With rVV10, we obtain for Tl3Ga3Se4Te2 (space group Cm, No. 8) a formation energy per atom of -0.3 eV/atom.

Calculations on FeRu3Co2Ni2 (space group Fmm2, No. 42) with HSE06 (remark: doubtful: it includes the strain energy of another functional's geometry) yield a formation energy per atom of 0.1 eV/atom.

With HSE06, we obtain for MgZn3SeTe3 (space group Cm, No. 8) a formation energy per atom of -0.8 eV/atom.

Calculations on TiNb2CN2 (space group I4/mmm) with r2SCAN yield a formation energy per atom of -1.2 eV/atom.

With HSE06, we obtain for YRhAu2 (space group I-4m2, No. 119) (remark: doubtful: it includes the strain energy of another functional's geometry) a formation energy per atom of -0.7 eV/atom.

With r2SCAN, we obtain for AuAsTe (space group Cm) (remark: doubtful: it includes the strain energy of another functional's geometry) a formation energy per atom of 0.0 eV/atom.

With r2SCAN, we obtain for Y3IrO (space group Cmcm, No. 63) a formation energy per atom of -1.7 eV/atom.

Calculations on TaWS3Te (space group Cm, No. 8) with r2SCAN+rVV10 (remark: doubtful: it includes the strain energy of another functional's geometry) yield a formation energy per atom of -0.9 eV/atom.

With PBEsol, we obtain for MoSi2-type OsAl2 a formation energy per atom of -0.5 eV/atom.

Calculations on Ag4TeO4S (space group P2_13, No. 198) with r2SCAN+D3(BJ)-ATM yield a formation energy per atom of -0.8 eV/atom.

Calculations on Ti5Pd (space group Cmmm, No. 65) with r2SCAN+SOC (remark: doubtful: it includes the strain energy of another functional's geometry) yield a formation energy per atom of -0.2 eV/atom.

Calculations on Ti4NO (space group I4_1md, No. 109) with PBEsol yield a formation energy per atom of -1.7 eV/atom.

With r2SCAN+SOC, we obtain for Ba2Zn2Al (space group C2/m, No. 12) (remark: doubtful: it includes the strain energy of another functional's geometry) a formation energy per atom of -0.2 eV/atom.

With rSCAN, we obtain for Cs2SeTeS (space group Cc, No. 9) (remark: doubtful: it includes the strain energy of another functional's geometry) a formation energy per atom of -0.9 eV/atom.

With vdW-DF-cx, we obtain for Ta3Nb4N7 (space group I4/mmm, No. 139) (remark: doubtful: it includes the strain energy of another functional's geometry) a formation energy per atom of -1.2 eV/atom.

With PET-OMat-S (machine-learned potential), we obtain for Nb4Co3RuAl2 (space group C2) a formation energy per atom of -0.2 eV/atom.

Calculations on CsYbI3 (space group Pnma, No. 62) with PET-OMat-S+D3(BJ) (machine-learned potential) yield a formation energy per atom of -1.5 eV/atom.

Calculations on Hf3Ru2Ni (space group P4/mmm, No. 123) with HSE06 (remark: doubtful: it includes the strain energy of another functional's geometry) yield a formation energy per atom of -0.8 eV/atom.

Calculations on Zr2In3 (space group P4/m) with AM05 (remark: doubtful: it includes the strain energy of another functional's geometry) yield a formation energy per atom of -0.4 eV/atom.

With rSCAN, we obtain for Sr3Mg2Cu2As4 (space group P-3m1, No. 164) (remark: doubtful: it includes the strain energy of another functional's geometry) a formation energy per atom of -1.0 eV/atom.

Calculations on La2InGe (space group Amm2) with r2SCAN+SOC (remark: doubtful: it includes the strain energy of another functional's geometry) yield a formation energy per atom of -0.8 eV/atom.

Calculations on TaPt2 (space group I4/mmm, No. 139) with r2SCAN yield a formation energy per atom of -0.8 eV/atom.

Calculations on Ta2Nb6Co (space group Immm, No. 71) with HSE06 yield a formation energy per atom of 0.1 eV/atom.

Calculations on Hf5TaC2 (space group P3m1, No. 156) with HSE06 yield a formation energy per atom of -0.5 eV/atom.